r2SCAN+rVV10 gives MgRh₂B₂ in I4/mmm (fixed MgCo₂B₂ cell) a N(E) within ~0.2 eV of EF of 0.197 states/eV per atom.

MS2 gives Ag2CdPbS2Se2 in Fmm2 (+2.4% shear strain between [100] and [010]) a calculated band gap of 0.0 eV.

EAM (force field) predicts that L12 TiAl3 in Pm-3m (-0.5% biaxial strain in the (001) plane) (remark: without LO-TO splitting) has a top zone-centre optical mode of 396 cm^-1.

DFT-r2SCAN gives BeHg₃S₄ in I4̄2m a min. optical phonon freq. at Γ (imag. as negative) of 27.52 cm^-1.

DFT-PBEsol predicts that SrCa₂Se₃ in P3̄m1 has an incompressibility of 50 GPa.

SevenNet-0 (machine-learned potential) gives CsIF6 in R-3 a formation energy from the elements of -1.9 eV per atom.

DFT-PBEsol gives TiRuAl2 in P4/mmm an incompressibility of 150 GPa.

DFT-PBEsol gives PbTiTeO₆ in P312 an average volume per atom of 14 Å3/atom.

DFT-PBEsol gives HfZrRh₂As₂ in R3m (remark: doubtful) an average high-frequency dielectric constant of 17.07 and a direction-averaged n(0) of 4.131.

r2SCAN+D4 predicts that InGa₅PSb₅ in Pmm2 has a calculated minimum direct energy gap of 0.247 eV.

DFT-PBEsol gives Ga2SbS4 in I4/m (+0.8% biaxial strain in the (001) plane) a strain energy per atom of 0.544 meV per atom and a ⟨σ∥⟩ (tension positive) of 0.376 GPa.

DFT-r2SCAN predicts that Ba₃Sc₂ZrS₅O₄ in P1 has an average distance d_avg from S to the 2 nearest atoms of 2.525 Å.

r2SCAN+rVV10 gives Pb₄SbSe₂Br in I4/mmm (remark: doubtful: it includes the strain energy of another functional's geometry) a formation energy from the elements of -0.5 eV per atom.

r2SCAN+SOC predicts that Zr4PdAg in Cmmm has a formation energy from the elements of -0.3 eV per atom.

PET-MAD-S 1.6 (machine-learned potential) gives Nb₄SnC₂P in P6̄m2 a formation energy from the elements of -0.7 eV per atom.

r2SCAN+rVV10 predicts that Sc₂PdCu in P4/mmm has a formation energy from the elements of -0.6 eV per atom.